At the transition-state theory on r²SCAN+rVV10 level, FC6H4NH2 adsorbed on model SiOCH: methylated a-SiO2, 2.8 Si-CH3 nm⁻², 1.4 OH nm⁻² (1.45 nm² surface unit cell) (remark: not checked against measurements; one patch of a glass that a learned potential made; the slab may have a lower form) shows an Ea(molecular desorption, 250 °C) in the Arrhenius rate law of 0.83 eV, a log10 of the prefactor of molecular desorption in s⁻¹ at 250 °C of 17.8, a lg(k_des/s⁻¹), molecular desorption, T = 150 °C of 7.9, a lg(k_des/s⁻¹), molecular desorption, T = 250 °C of 9.8, a lg(k_des/s⁻¹), molecular desorption, T = 350 °C of 11.0 and a lg(k_des/s⁻¹), molecular desorption, T = 450 °C of 11.9.
According to transition-state theory on r²SCAN+rVV10, MoO2Cl2 adsorbed on a full inhibitor layer of trimethoxy(propyl)silane (bound by Si(nPr)(OMe)3 → SiC6H15O3* + ½ H2; 1.9 per nm²), less one molecule per cell, on clean (0001) facet of Ru (1.57 nm² surface unit cell) (remark: not checked against measurements; with estimated vibrations) has an Ea(molecular desorption, 400 °C) in the Arrhenius rate law of 3.29 eV, a log10 of the prefactor of molecular desorption in s⁻¹ at 400 °C of 17.4, a lg(k_des/s⁻¹), molecular desorption, T = 250 °C of -14.3, a lg(k_des/s⁻¹), molecular desorption, T = 400 °C of -7.2 and a lg(k_des/s⁻¹), molecular desorption, T = 550 °C of -2.7.